AgTi2 in I4/mmm, -0.5% [001] uniaxial strain by EAM (force field) (remark: without LO-TO splitting) → top zone-centre optical mode 243 cm⁻¹
CoNi3Sc6Zn2 in I4mm, (001) in-plane biaxial strain of +1.6% by MACE-MPA-0 (machine-learned potential) (remark: without LO-TO splitting) → top zone-centre optical mode 223 cm⁻¹